DFT results

According to r2SCAN+rVV10, an orthorhombic Al₄CO₄(110)/orthorhombic Ag₂SO₄(001) stack, fit 2 has a work of separation of 1.27 J/m², a shortest distance across of 1.87 Å and an interface dipole of 0.381 eV.
According to r2SCAN+rVV10, a tetragonal W₅Si₃(110)/orthorhombic Ba₂ZnBi₂(010) stack (remark: this method failed a lab check: work of separation) has a work of separation of 1.40 J/m².
According to r2SCAN+rVV10, Pm-3m CoAl(100) on C2/m Gd3BiO3(100) (remark: this method failed a lab check: work of separation) has a work of separation of 2.80 J/m².
According to r2SCAN+rVV10, an orthorhombic Ag₃Sn(100)/cubic DyH₂(110) stack has a work of separation of 1.42 J/m², a shortest distance across of 2.37 Å and a contact potential of 2.79 eV.
According to r2SCAN+rVV10, a fcc Au(110)/cubic In₂O₃(110) stack (remark: this method failed a lab check: work of separation) has a work of separation of 1.27 J/m².
At the r2SCAN+rVV10 level, Fm-3m Th(100) on Fddd TiSi2(010), fit 2 shows a work of separation of 2.85 J/m², a shortest distance across of 2.84 Å and a contact potential of -0.687 eV.
At the r2SCAN+rVV10 level, a two-layer CrCuP₂Se₆ slab (remark: this method failed a lab check: work of separation) shows a work of separation of 0.270 J/m².
According to r2SCAN+rVV10, P42/mnm GeO2(101) on Immm CsS(010), fit 2 has a work of separation of 0.712 J/m², a shortest distance across of 2.42 Å and an interface dipole of 2.74 eV.